Within DFT-LDA, an ultrathin sheet of B4N3P in #166 (3-layer slab) (remark: doubtful) is found to have an E_vac − E_CBM of 3.54 eV.
Within optB88-vdW, a sheet of Ge2BiSb3Te8 in Cm (2 layers) (remark: doubtful) is found to have an E_vac − E_CBM of 4.27 eV.
Within DFT (PBE), a (100) slab of AsKMg in #129 (11.4 Å slab) is found to have an E_vac − E_CBM of 2.81 eV.
Within PBEsol+D3(BJ), a (100) slab of AlGa2P3 in #119 (3.9 Å slab) is found to have an E_vac − E_CBM of 3.79 eV.
Within HSE06@PBE, an ultrathin sheet of BiI6Sb in #146 (layer count 1) is found to have an E_vac − E_CBM of 3.67 eV.
Within PBE+D3, a (010) slab of GeN4Si2 in #11 (7.4 Å slab) is found to have an E_vac − E_CBM of 4.81 eV.
Within DFT (PBEsol), a (100) slab of Al2Ga2InP5 in #44 (7.8 Å slab) is found to have an E_vac − E_CBM of 4.30 eV.
A (010) slab of As2GaIn in #8 (8.3 Å slab) was studied in DFT (PBE), where its E_vac − E_CBM equals 3.74 eV.
An ultrathin sheet of Bi2Sb2SeTe5 in #6 (layer count 1) was studied in DFT-LDA (remark: doubtful), where its E_vac − E_CBM equals 4.77 eV.
Within DFT-LDA, an ultrathin sheet of MoO6W in #6 (2-layer slab) (remark: doubtful) is found to have an E_vac − E_CBM of 7.35 eV.
Within DFT (PBE), the (100) surface of SrSnN2 in P4/nmm (4.0 Å film) is found to have an E_vac − E_CBM of 3.04 eV.
A (010) slab of P4Sr3 in #43 (12.9 Å slab) was studied in r2SCAN meta-GGA, where its E_vac − E_CBM equals 2.20 eV.